First-principles data

Task: estimate the r2SCAN result for In3Pd3Ni4 (P2/m).
Answer: θ_D from elastic constants 250.2 K

Q: What does PET-OMat-S (machine-learned potential) give for InSbO4 (Cmcm)?
A: The isotropic shear modulus μ (Hill approximation) is 27.92 GPa, the E_VRH is 72.16 GPa, the Poisson's ratio ν_H in the Hill approximation is 0.293, the longitudinal sound speed in the polycrystalline material is 4.172 km/s, the transverse wave speed c_T in a polycrystalline solid is 2.259 km/s and the θ_D from elastic constants is 302.9 K.